Computed values

HSEsol gives AuIn17Sb6S36 (Pm) a volume of 23.1 Å³ per atom.
r2SCAN+U predicts that V2O5 (P4/nmm) has a density of 3.32 g/cm³ and an energy above competing phases of -58 meV/atom. In the lab, V2O5 (shcherbinaite, Pmmn) shows a density of 3.36 g/cm³ (synthetic).